## V_Si defect near SiO2-covered Si(001) (model 2), 2.7 Å into the Si from interface 1
HSE06 results
remark: one site in one model; shallow levels aren't counted; includes a wider rearrangement of the stack
stable charge with the Fermi level at the VBM of Si: 1 e
stable charge with the Fermi level at the CBM of Si: -1 e